First-principles data

* C14 VBe2 in P63/mmc: PBE formation energy per atom -0.22 eV per atom
* intermetallic Y₂Ga₃ in Fdd2: PBE V/N 21.7 Å³ per atom
* RbV₂HS₂ in P4/mmm: r2SCAN max. atomic moment 1.64 μ_B, μ_0M_s 0.00 T, E(lowest non-FM order) − E(FM) -410 meV per magnetic atom
* OsIF₅ in C2/m: r2SCAN magnetization M 0.00 μB/atom